{"compound": "Co3Ni2Si10", "space_group": "C2/m", "system": "uniaxial [010] strain of -1.5%", "method": "SCAN", "DOS near EF (about ±0.4 eV) [states/eV per atom]": 0.204}
{"compound": "Ga2NAs", "space_group": "Pm", "method": "DFT-LDA", "DOS near EF (about ±0.4 eV) [states/eV per atom]": 0.095}
{"compound": "Pb2SnNb3O9", "space_group": "P4/mmm", "method": "WC", "DOS near EF (about ±0.4 eV) [states/eV per atom]": 0.346}
{"compound": "Ag3CuAl8", "space_group": "C222", "method": "LAK", "remark": "doubtful", "DOS near EF (about ±0.4 eV) [states/eV per atom]": 0.287}
{"compound": "V5B2Si", "space_group": "I4/mcm", "system": "under biaxial strain of -1% in the (001) plane", "method": "AM05", "DOS near EF (about ±0.4 eV) [states/eV per atom]": 0.452, "strain energy per atom [meV atom⁻¹]": 3.786, "mean in-plane stress (negative in compression) [GPa]": -5.742}
{"compound": "NbCoAl10", "space_group": "R-3", "method": "DFT (PBEsol)", "DOS near EF (about ±0.4 eV) [states/eV per atom]": 0.353}
{"compound": "VO2 (vanadium(IV) oxide)", "space_group": "I4/m", "method": "DFT (PBEsol)", "remark": "doubtful: the average over energy may be far from the value at the Fermi level itself, and can even change the other way", "DOS near EF (about ±0.4 eV) [states/eV per atom]": 0.495, "DOS spin polarization near EF [%]": 87.94}
{"compound": "Mn2PBr", "space_group": "Cm", "system": "uniaxial [100] strain of +1%", "method": "DFT (PBE)", "DOS near EF (about ±0.4 eV) [states/eV per atom]": 0.390, "largest single-site spin moment (m_max) [μB]": 3.640, "strain energy per atom [meV atom⁻¹]": 0.218, "axial stress under uniaxial loading (tensile positive) [GPa]": 0.519}
{"compound": "SnZnO2", "space_group": "P4mm", "method": "DFT-LDA", "DOS near EF (about ±0.4 eV) [states/eV per atom]": 0.111}
{"compound": "ZrTiN2", "space_group": "Cmmm", "system": "under biaxial strain of -1% in the (010) plane", "method": "DFT (PBEsol)", "DOS near EF (about ±0.4 eV) [states/eV per atom]": 0.371, "strain energy per atom [meV atom⁻¹]": 3.742, "mean in-plane stress (negative in compression) [GPa]": -5.575}
{"compound": "RbFe2Bi2", "space_group": "I4/mmm", "system": "ferromagnetic (001) sheets with alternating magnetization", "method": "r2SCAN meta-GGA", "DOS near EF (about ±0.4 eV) [states/eV per atom]": 0.464, "largest single-site spin moment (m_max) [μB]": 2.728}
{"compound": "Ti7CN6", "space_group": "R-3m", "system": "uniaxial [0001] strain of +2.4%", "method": "r2SCAN meta-GGA", "DOS near EF (about ±0.4 eV) [states/eV per atom]": 0.393, "strain energy per atom [meV atom⁻¹]": 7.511, "axial stress under uniaxial loading (tensile positive) [GPa]": 10.61}